First-principles data

DFT-r2SCAN predicts that tetragonal Ba2Nb5O9 in #123 (spin-orbit: if heavy) has a 300 K resistivity of 8-nm-wide square nanowires from r2SCAN, corrected for spin-orbit interaction where applicable of 39.4 μΩ·cm.

QSGW predicts that ZnBeSi2N4 in I-4 has a minimum direct band gap (QSGW) of 6.55 eV.